Simulation summary

FeCoP (space group Pnma) was studied in r²SCAN, where its D_calc equals 7.50 g/cc, its E_compound − E_competing phases equals -30 meV/atom, its cohesive energy equals 4.69 eV/atom and its N(E_F) equals 0.25 per eV per atom.